Simulation summary

Compound & Space group & System & Functional & Ionisation energy [eV] \\
\hline
(100) In$_2$SeS surface & Pmn2$_1$ & 6.0 Å thick & RPBE & 5.26 \\
(11-20) Hg$_2$STe surface & R3m & 6.5 Å thick & PBE+D3 & 5.09 \\